We ran r2SCAN on the (010) face of Zn₄Ga₂As₃I₅ (Pmm2, orthorhombic) (another termination) (remark: may be polar) and found that its surface energy γ is 0.51 J/m^2.
When the (100) face of ZnBe₂S₃ (Imm2, orthorhombic) is calculated with r2SCAN, the surface energy γ is 0.66 J/m^2.